* Sr8K2O9 [R-3m]: r2SCAN density 4.17 g cm⁻³, E_hull (compound itself excluded from the hull) 31 meV atom⁻¹, cohesive energy E_c 4.85 eV/atom, Fermi-level density of states 0.11 per eV per atom
* NaBe2BO3F2 [P321]: r2SCAN density 2.26 g cm⁻³, E_hull (compound itself excluded from the hull) 56 meV atom⁻¹, cohesive energy E_c 5.73 eV/atom